GaCrS3 [Pnma] by HSE -> calculated band gap 2.84 eV
ordered TlBr0.8Cl0.2 [Immm] by HSE -> calculated band gap 2.75 eV
Rb2TeS4 [C2/m] by HSE -> calculated band gap 2.36 eV
RbTl2PaCl8 [P2/m] by HSE -> calculated band gap 2.43 eV
BaSbO2F [Cmcm] by HSE -> calculated band gap 4.00 eV
EuAg2SnS4 [I222] by HSE -> calculated band gap 1.02 eV
Cr2FeN [Cmcm] by r²SCAN -> calculated band gap 0.00 eV
K2Ca6Si4O15 [P2/c] by HSE -> calculated band gap 6.66 eV
ordered Hf1.5Zr0.5Ni [Cmcm] by r²SCAN -> calculated band gap 0.00 eV
C7H7ClCuNO2 [P21/c] by HSE -> calculated band gap 2.56 eV
LaGdNi4In2 [Pmm2] by r²SCAN -> calculated band gap 0.00 eV
RbK2BiBr6 [R3] by HSE -> calculated band gap 4.56 eV
YTiBO5 [C2/c] by HSE -> calculated band gap 4.37 eV
MoBrCl3 [P-1] by HSE -> calculated band gap 1.25 eV
KFe2PdCl8 [C2/m] by HSE -> calculated band gap 1.66 eV
Ca2RhIr2 [Immm] by r²SCAN -> calculated band gap 0.00 eV
RbNaLiSb [R3m] by HSE -> calculated band gap 0.68 eV
Zr5TiCo6 [C2/m] by r²SCAN -> calculated band gap 0.00 eV
CrHf3Te8 [R-3m] by HSE -> calculated band gap 0.00 eV
Rb2TaCl6 [I4/mmm] by HSE -> calculated band gap 1.37 eV
Sc6AsP3S2 [C2/m] by r²SCAN -> calculated band gap 0.00 eV
Na2AcAlH8 [P2/m] by HSE -> calculated band gap 2.40 eV
Ba5Ga2 [Ibam] by r²SCAN -> calculated band gap 0.00 eV
Cs3La3US8 [R-3m] by HSE -> calculated band gap 2.53 eV